Computed values

## (100) tetragonal LaCu₂Sn₂ surface [P4/nmm], 6.8 Å thick film
r2SCAN results
remark: doubtful
electronic DOS in a window of about ±0.2 eV centered on the Fermi energy: 0.483 states/eV per atom

## tetragonal PbSi₄Ge₅ [I4̄m2]
AM05 results
remark: doubtful
electronic DOS in a window of about ±0.2 eV centered on the Fermi energy: 0.052 states/eV per atom

## orthorhombic molybdenum diphosphide (MoP₂) [Cmc2₁]
r2SCAN results
electronic DOS in a window of about ±0.2 eV centered on the Fermi energy: 0.160 states/eV per atom

## rutile VO2 [P42/mnm], (100) surface, 4.6 Å film
PBE results
electronic DOS in a window of about ±0.2 eV centered on the Fermi energy: 0.413 states/eV per atom
spin polarisation near the Fermi level: 99.54 %
largest on-site spin moment: 1.039 μ_B

## La₃Sc, (0001) thin film, t ≈ 8 Å, outermost La atoms replaced with Lu
PBEsol results
remark: doubtful
electronic DOS in a window of about ±0.2 eV centered on the Fermi energy: 2.055 states/eV per atom

## rhombohedral Lu₂Pt₂BiSb [R3m]
PBEsol results
remark: doubtful
electronic DOS in a window of about ±0.2 eV centered on the Fermi energy: 0.032 states/eV per atom

## TaSe2 [P63/mmc], sheet, 1 layer
optB88-vdW results
electronic DOS in a window of about ±0.2 eV centered on the Fermi energy: 0.828 states/eV per atom

## (101) tetragonal Zr₂Ni surface [I4/mcm], 8.0 Å thick film
r2SCAN results
electronic DOS in a window of about ±0.2 eV centered on the Fermi energy: 1.150 states/eV per atom

## (110) orthorhombic TiWSi₄ surface [F222], 4.0 Å thick film
PBEsol results
electronic DOS in a window of about ±0.2 eV centered on the Fermi energy: 0.519 states/eV per atom

## InGa4 [P4/nbm]
PBE results
electronic DOS in a window of about ±0.2 eV centered on the Fermi energy: 0.390 states/eV per atom

## (110) monoclinic CoNiSe₄ surface [P2/m], 8.7 Å thick film
PBEsol results
electronic DOS in a window of about ±0.2 eV centered on the Fermi energy: 0.802 states/eV per atom

## (100) orthorhombic Pd₂GeSi surface [Pmn2₁], 5.2 Å thick film
r2SCAN results
electronic DOS in a window of about ±0.2 eV centered on the Fermi energy: 0.368 states/eV per atom

## TiWGe2Si2 [F222]
PBEsol results
electronic DOS in a window of about ±0.2 eV centered on the Fermi energy: 0.396 states/eV per atom

## NiTi, (010) thin film, t ≈ 10 Å, outermost Ni atoms replaced with Pt
LDA results
electronic DOS in a window of about ±0.2 eV centered on the Fermi energy: 1.170 states/eV per atom

## (110) L21 VCo₂Al surface, 4.0 Å thick film
PBEsol results
electronic DOS in a window of about ±0.2 eV centered on the Fermi energy: 1.232 states/eV per atom
largest on-site spin moment: 0.000 μ_B

## (100) tetragonal ZrCuSiP surface [P4/nmm], 7.1 Å thick film
r2SCAN results
electronic DOS in a window of about ±0.2 eV centered on the Fermi energy: 0.453 states/eV per atom

## (112̄0) hexagonal WCo surface [P6̄m2], 8.1 Å thick film
RPBE results
electronic DOS in a window of about ±0.2 eV centered on the Fermi energy: 1.107 states/eV per atom
spin polarisation near the Fermi level: -13.39 %
largest on-site spin moment: 0.937 μ_B

## (110) tetragonal PtNiCuAl₃ surface [P4mm], 8.4 Å thick film
r2SCAN results
electronic DOS in a window of about ±0.2 eV centered on the Fermi energy: 0.323 states/eV per atom

## VS2 [P-3m1], sheet, 5 layers
LDA results
electronic DOS in a window of about ±0.2 eV centered on the Fermi energy: 0.681 states/eV per atom

## (010) orthorhombic ZrTiSi₄ surface [Amm2], 3.6 Å thick film
optB88-vdW results
electronic DOS in a window of about ±0.2 eV centered on the Fermi energy: 0.879 states/eV per atom

## Fe2O3 [R-3c], (0001) surface, 6.6 Å film
AM05 results
electronic DOS in a window of about ±0.2 eV centered on the Fermi energy: 0.801 states/eV per atom
spin polarisation near the Fermi level: -95.83 %
largest on-site spin moment: 3.504 μ_B

## tetragonal Zr₂PtCu [P4/mmm]
PBEsol results
electronic DOS in a window of about ±0.2 eV centered on the Fermi energy: 0.894 states/eV per atom
average Fermi velocity: 3.759 10⁵ m/s

## (100) monoclinic TiIrSi₂ surface [P2₁/m], 9.2 Å thick film
PBEsol results
electronic DOS in a window of about ±0.2 eV centered on the Fermi energy: 0.657 states/eV per atom

## (100) monoclinic VCrPt₄ surface [C2/m], 4.2 Å thick film
PBE results
remark: not the ground state
electronic DOS in a window of about ±0.2 eV centered on the Fermi energy: 1.425 states/eV per atom
spin polarisation near the Fermi level: 2.47 %
largest on-site spin moment: 3.154 μ_B